Simulation summary

S substituting for Co at the coincidence interface of Si-terminated CoSi2(111) with N-terminated wurtzite AlN(000-1), lowest-energy site, one solute atom per 1.10 nm², 9:13 surface unit cell match, twist angle 13.9°, AlN strain 0.7% and 0.7% / r2SCAN meta-GGA (remark: an idealized interface, with no sites tried inside the AlN) / nearest Si neighbour distance from the S solute: 2.16 Å / nearest Co neighbour distance from the S solute: 2.27 Å / nearest Al neighbour distance from the S solute: 2.88 Å / nearest N neighbour distance from the S solute: 2.94 Å / Q$_{Bader}$(S solute): -1.29 e / volume of the Voronoi polyhedron around the S solute: 15.5 Å^3
S substituting for Si at the coincidence interface of C54 TiSi2(001) with two sheets of graphene, most stable site, one solute atom per 0.59 nm², matched at 1:4 surface cells, rotated by 0.1°, graphene strained by -2.8% and -3.4%, with a the shortest axis and c the longest / r2SCAN+rVV10 (remark: an idealized interface, with no sites tried inside the graphene) / nearest Si neighbour distance from the S solute: 2.29 Å / nearest Ti neighbour distance from the S solute: 2.39 Å / nearest C neighbour distance from the S solute: 3.14 Å / Q$_{Bader}$(S solute): -1.25 e / volume of the Voronoi polyhedron around the S solute: 18.7 Å^3
S substituting for Sc at the coincidence interface of Al3Sc(111) with Si-terminated 3C-SiC(111), lowest-energy site, one solute atom per 1.16 nm², 4:13 surface unit cell match, twist angle 13.9°, SiC strain 4.1% and 4.1% / r2SCAN meta-GGA (remark: an idealized interface, with no sites tried inside the SiC) / nearest Si neighbour distance from the S solute: 2.14 Å / nearest Al neighbour distance from the S solute: 2.61 Å / Q$_{Bader}$(S solute): -1.62 e / μ$_{Hirshfeld}$(S solute): 0.00 Bohr magnetons / volume of the Voronoi polyhedron around the S solute: 17.2 Å^3
S substituting for Mo at the metastable form of the coincidence interface of tetragonal MoSi2(110) with O-terminated α-quartz SiO2(0001), lowest-energy site, one solute atom per 1.59 nm², 9:7 surface unit cell match, twist angle 19°, SiO$_{2}$ strain 4.4% and 4% / r2SCAN meta-GGA (remark: an idealized interface, with no sites tried inside the SiO2; the partner has distorted; the clean interface may be only metastable; the host has moments that may be an artifact) / nearest Si neighbour distance from the S solute: 2.12 Å / nearest Mo neighbour distance from the S solute: 2.63 Å / Q$_{Bader}$(S solute): -1.20 e / volume of the Voronoi polyhedron around the S solute: 20.4 Å^3
substitutional S on Ti sites at the (011) twin boundary of C54-TiSi$_{2}$, most stable site, one solute atom per 1.13 nm², with a the shortest axis and c the longest / r2SCAN meta-GGA / nearest Si neighbour distance from the S solute: 2.26 Å / nearest Ti neighbour distance from the S solute: 2.67 Å / Q$_{Bader}$(S solute): -1.18 e / volume of the Voronoi polyhedron around the S solute: 16.3 Å^3
S substituting for Co at the coincidence interface of Si-terminated CoSi2(111) with N-terminated WC-type TaN(0001), lowest-energy site, one solute atom per 0.86 nm², 7:12 surface unit cell match, twist angle 10.9°, TaN strain -2.2% and -2.2% / r2SCAN meta-GGA (remark: an idealized interface, with no sites tried inside the TaN; a lower structure may exist; the clean interface may be only metastable) / nearest Si neighbour distance from the S solute: 2.31 Å / nearest N neighbour distance from the S solute: 2.74 Å / Q$_{Bader}$(S solute): -1.41 e / volume of the Voronoi polyhedron around the S solute: 14.0 Å^3
S at the Cu/β-Si$_{3}$N$_{4}$ coincidence phase boundary, (111) plane of Cu against (0001) plane of β-Si$_{3}$N$_{4}$, lowest-energy site, one solute atom per 0.50 nm², 9:1 surface unit cell match, twist angle 0°, Si$_{3}$N$_{4}$ strain -0.3% and -0.3% / r2SCAN meta-GGA (remark: an idealized interface, with no sites tried inside the Si3N4) / nearest Si neighbour distance from the S solute: 2.17 Å / nearest Cu neighbour distance from the S solute: 2.18 Å / nearest N neighbour distance from the S solute: 2.94 Å / Q$_{Bader}$(S solute): -1.06 e / volume of the Voronoi polyhedron around the S solute: 14.6 Å^3
S in place of W at the WSi$_{2}$(110) (tetragonal) / TiN(111) (Ti-terminated) coincidence interface, lowest-energy site, one solute atom per 0.71 nm², 4:9 surface unit cell match, twist angle 0.2°, TiN strain 1.2% and 0.4% / r2SCAN meta-GGA (remark: an idealized interface, with no sites tried inside the TiN) / nearest Si neighbour distance from the S solute: 2.16 Å / nearest Ti neighbour distance from the S solute: 2.27 Å / Q$_{Bader}$(S solute): -1.40 e / μ$_{Hirshfeld}$(S solute): 0.00 Bohr magnetons / volume of the Voronoi polyhedron around the S solute: 14.8 Å^3